Simulation summary

Task: estimate the WC result for Li2Br3 (R-3c).
Answer: E_form -1.31 eV per atom

Q: What does PET-MAD-S 1.6 (machine-learned potential) give for ordered Hg3P0.5As0.5 (P-6m2) (remark: doubtful: it includes the strain energy of another functional's geometry)?
A: The E_form is 0.38 eV per atom.

Q: What does PET-OMAD-S (machine-learned potential) give for Cs2SnBrI5 (I4mm)?
A: The E_form is -1.13 eV per atom.

Q: What does GGA-PBE give for TiCoCuSb (I41/amd)?
A: The E_form is -0.12 eV per atom.

Task: estimate the PET-OMat-S (machine-learned potential) result for CoPd2Au2Cu (Pm).
Answer: E_form 0.05 eV per atom

Q: What does rSCAN give for Sr3AlNbO7 (I4mm) (remark: doubtful: it includes the strain energy of another functional's geometry)?
A: The E_form is -3.17 eV per atom.

Q: What does WC give for ordered AgCl0.5Br0.5 (P4/mmm)?
A: The E_form is -0.37 eV per atom.

Task: estimate the MACE-MPA-0 (machine-learned potential) result for CrGeSeTe (R3m).
Answer: E_form -0.11 eV per atom

Task: estimate the PET-MAD-S 1.6 (machine-learned potential) result for AgIn (Imma) (remark: doubtful: it relaxed to a cell whose proportions differ from the given one's by over 8%).
Answer: E_form 0.00 eV per atom

Q: What does PET-OMat-S (machine-learned potential) give for AlCoTeSe (P3m1)?
A: The E_form is -0.14 eV per atom.

Q: What does PET-OMAD-S (machine-learned potential) give for ordered HgS0.25Se0.5Te0.25 (Amm2)?
A: The E_form is -0.16 eV per atom.

Q: What does r2SCAN meta-GGA give for Mg3S2Se (P3m1)?
A: The E_form is -1.59 eV per atom.

Q: What does DFT-LDA give for ScAlB2N4 (P-6m2) (remark: doubtful: it includes the strain energy of another functional's geometry)?
A: The E_form is -0.36 eV per atom.

Task: estimate the GGA-PBEsol result for willemite-II Si3N4.
Answer: E_form -1.09 eV per atom
When Si3N4 (phase not stated) is measured, the formation enthalpy is -787.8 kJ/mol, or -1.166 eV/atom (298.15 K).

Q: What does r2SCAN meta-GGA give for CaLaAl2O6 (Fm-3m) (remark: doubtful: it includes the strain energy of another functional's geometry)?
A: The E_form is -3.30 eV per atom.

Task: estimate the PBE+D3(BJ) result for defect stannite ZnIn2Se4 (I-42m) (remark: doubtful: it includes the strain energy of another functional's geometry).
Answer: E_form -0.56 eV per atom

Q: What does GGA-PBE give for WReSe4 (P-6m2) (remark: doubtful: it includes the strain energy of another functional's geometry)?
A: The E_form is -0.28 eV per atom.

Task: estimate the PBE+D3(BJ) result for SbScSeTe2 (R3m).
Answer: E_form -0.77 eV per atom

Task: estimate the MACE-MPA-0 (machine-learned potential) result for GaGe2SbSe5 (P3m1) (remark: doubtful: it includes the strain energy of another functional's geometry).
Answer: E_form -0.29 eV per atom

Task: estimate the MACE-MPA-0 (machine-learned potential) result for MgSiN2 (P-6m2).
Answer: E_form -0.54 eV per atom

Task: estimate the PW91 result for Si5C4Ge (R3m) (remark: doubtful: it includes the strain energy of another functional's geometry).
Answer: E_form -0.03 eV per atom

Task: estimate the SevenNet-l3i5 (machine-learned potential) result for RbNb4O5F (P4/mmm).
Answer: E_form -2.25 eV per atom

Task: estimate the DFT-LDA result for ordered MoS0.5Se1.5 (P-6m2) (remark: doubtful: it includes the strain energy of another functional's geometry).
Answer: E_form -0.82 eV per atom

Task: estimate the TPSS result for BaSn (Cmcm) (remark: doubtful: it includes the strain energy of another functional's geometry).
Answer: E_form -0.75 eV per atom